DFT results

When triclinic C₂₄H₂₂N₂O₂₂V₂ (space group P-1, No. 2) is calculated with r2SCAN+rVV10, the electrons per atom (filled shells, N 2p) is 3.3, the band centre from the valence band top (filled shells, N 2p) is -5.83 eV, the electrons per atom (filled shells, H 1s) is 0.5, the band centre from the valence band top (filled shells, H 1s) is -7.83 eV, the electrons per atom (filled shells, V 3d) is 3.1 and the band centre from the valence band top (filled shells, V 3d) is -2.12 eV.
We ran r2SCAN+U on MnAl2TeO8 (space group Cmmm) and found that its electrons per atom (filled shells, Mn 3d) is 4.7, its band centre from the valence band top (filled shells, Mn 3d) is -4.45 eV, its electrons per atom (filled shells, Al 3p) is 0.7, its band centre from the valence band top (filled shells, Al 3p) is -4.61 eV, its electrons per atom (filled shells, Te 5s) is 0.7 and its band centre from the valence band top (filled shells, Te 5s) is -10.67 eV.
We ran DFT (r2SCAN) on hexagonal HfNiSb (space group P-6m2, No. 187) and found that its electrons per atom (filled shells, Hf 5d) is 3.2, its band centre from the Fermi level (filled shells, Hf 5d) is -2.61 eV, its electrons per atom (filled shells, Ni 3d) is 9.0, its band centre from the Fermi level (filled shells, Ni 3d) is -2.14 eV, its electrons per atom (filled shells, Sb 5s) is 1.4 and its band centre from the Fermi level (filled shells, Sb 5s) is -10.90 eV.
We ran DFT (r2SCAN) on hexagonal SmPdCd (space group P-62m, No. 189) and found that its electrons per atom (filled shells, Sm 5d) is 2.3, its band centre from the Fermi level (filled shells, Sm 5d) is -2.13 eV, its electrons per atom (filled shells, Pd 4d) is 9.4, its band centre from the Fermi level (filled shells, Pd 4d) is -3.23 eV, its electrons per atom (filled shells, Cd 4d) is 9.9 and its band centre from the Fermi level (filled shells, Cd 4d) is -9.03 eV.
We ran r2SCAN+U on trigonal Li₂BaMnV₂O₈ (space group P-3, No. 147) and found that its electrons per atom (filled shells, O 2p) is 5.0 and its band centre from the valence band top (filled shells, O 2p) is -3.29 eV.
We ran DFT (r2SCAN) on YRu2Ga2 (space group I4/mmm) and found that its electrons per atom (filled shells, Ga 4p) is 2.1 and its band centre from the Fermi level (filled shells, Ga 4p) is -3.09 eV.
We ran DFT (r2SCAN) on tetragonal Y₂VPt₃Si₄ (space group P-4m2, No. 115) and found that its electrons per atom (filled shells, Si 3p) is 3.0 and its band centre from the Fermi level (filled shells, Si 3p) is -3.95 eV.
When orthorhombic Al₄As₂O₉ (space group Pbam, No. 55) is calculated with DFT (r2SCAN), the electrons per atom (filled shells, O 2p) is 5.1 and the band centre from the valence band top (filled shells, O 2p) is -3.33 eV.
We ran DFT (r2SCAN) on orthorhombic Mg₂Ag₇InSb₂ (space group Cmmm, No. 65) and found that its electrons per atom (filled shells, Sb 5s) is 1.8, its band centre from the Fermi level (filled shells, Sb 5s) is -9.41 eV, its electrons per atom (filled shells, Sb 5p) is 4.3 and its band centre from the Fermi level (filled shells, Sb 5p) is -2.94 eV.
When rhombohedral bismuth indate (space group R-3, No. 148) is calculated with DFT (r2SCAN), the electrons per atom (filled shells, In 5p) is 0.7, the band centre from the valence band top (filled shells, In 5p) is -3.53 eV, the electrons per atom (filled shells, O 2p) is 5.0 and the band centre from the valence band top (filled shells, O 2p) is -2.65 eV.
We ran DFT (r2SCAN) on rhombohedral Li₆OCl₄ (space group R-3c, No. 167) and found that its electrons per atom (filled shells, O 2p) is 5.6, its band centre from the valence band top (filled shells, O 2p) is -0.78 eV, its electrons per atom (filled shells, Cl 3p) is 5.7 and its band centre from the valence band top (filled shells, Cl 3p) is -2.82 eV.
We ran r2SCAN+rVV10 on orthorhombic Ba₂ZnAs₂ (space group Ibam, No. 72) and found that its electrons per atom (filled shells, As 4p) is 4.9 and its band centre from the valence band top (filled shells, As 4p) is -1.57 eV.
We ran DFT (r2SCAN) on orthorhombic GdZn₃ (space group Cmcm, No. 63) and found that its electrons per atom (filled shells, Gd 5d) is 3.0, its band centre from the Fermi level (filled shells, Gd 5d) is -2.09 eV, its electrons per atom (filled shells, Gd 4f) is 7.1, its band centre from the Fermi level (filled shells, Gd 4f) is -5.34 eV, its electrons per atom (filled shells, Zn 3d) is 9.9 and its band centre from the Fermi level (filled shells, Zn 3d) is -7.36 eV.
When rhombohedral C₈H₂₄As₆BiN₂RbS₁₂ (space group R-3, No. 148) is calculated with r2SCAN+rVV10, the electrons per atom (filled shells, N 2p) is 2.3, the band centre from the valence band top (filled shells, N 2p) is -7.42 eV, the electrons per atom (filled shells, H 1s) is 0.6, the band centre from the valence band top (filled shells, H 1s) is -6.49 eV, the electrons per atom (filled shells, S 3p) is 4.5 and the band centre from the valence band top (filled shells, S 3p) is -2.22 eV.
We ran DFT (r2SCAN) on rhombohedral Pb₄LuSb₃O₁₃ (space group R3m, No. 160) and found that its electrons per atom (filled shells, O 2p) is 5.0 and its band centre from the valence band top (filled shells, O 2p) is -2.46 eV.
When cadmium chlorapatite (Cd₅(PO₄)₃Cl) is calculated with DFT (r2SCAN), the electrons per atom (filled shells, Cd 4d) is 10, the band centre from the valence band top (filled shells, Cd 4d) is -6.48 eV, the electrons per atom (filled shells, P 3p) is 1.0, the band centre from the valence band top (filled shells, P 3p) is -5.16 eV, the electrons per atom (filled shells, O 2p) is 5.1 and the band centre from the valence band top (filled shells, O 2p) is -3.04 eV.